crystal; case; functional; remark; binding energy (positive if bound) relative to interstitial H 4.3 Å into the β-Ga2O3 (Fermi level at the VBM of β-Ga2O3) [eV]; binding energy (positive if bound) relative to interstitial H 4.3 Å into the β-Ga2O3 (Fermi level at mid-gap of β-Ga2O3) [eV]
C on O's site with added H near the interface of amorphous Al2O3 on β-Ga2O3(-201); 0.8 Å into the β-Ga2O3 from interface 1; DFT-HSE06; "one site in one model; the defect moves or rebonds away from this site; the passivant doesn't stay bonded at the defect; an unsure charge correction; not checked against measurements"; -0.16; -0.16